First-principles data

| compound | system | functional | remark | ground-state Bader charge of O [e] | QTAIM charge of O in the presence of the core hole, including the hole's charge [e] |
|---|---|---|---|---|---|
| amorphous HfO₂ with 6.7 F atoms/nm² | surface O atom (bonded to Hf, and to W of the adsorbate; 2.6 Å below the adsorbate-free surface's top heavy atom) beside intact adsorbed WF6, adsorbate coverage of 0.84 per nm² | r2SCAN on r2SCAN+rVV10 geometries | one small patch, and a learned potential made the glass; the surface is metastable, as it has a lower form; a bond of the surface opens | -1.08 | -0.69 |